r2SCAN gives LaNiRhIn (space group Pmma) a C11 of 154 GPa, a C12 of 58.8 GPa, a C13 of 36.5 GPa, a C22 of 159 GPa, a C23 of 64.4 GPa and a C33 of 127 GPa. r2SCAN gives Li4Ho3SbSe8 (space group R-3m) an electron effective mass m* of 0.56 m0.